Calculated properties

- alpha-quartz silica (space group P3$_{2}$21), F$_\text{O}$, M$_{tot}$ = 1 μ_B at q = 0, M$_{tot}$ = 0 μ_B at q = -1, metastable state at q = 0: r2SCAN (remark: one charge is never the lowest (negative U); it has rearranged away from the named sites; one vibration describes it poorly; such values missed their lab check) Huang Rhys factor (charge 0, from the geometry of charge -1) 100, effective phonon energy (charge 0, along the 0/-1 configuration coordinate) 23 meV, Huang Rhys factor (charge -1, from the geometry of charge 0) 78, effective phonon energy (charge -1, along the 0/-1 configuration coordinate) 35 meV, emission width at 0 K (hole capture at charge -1) 0.61 eV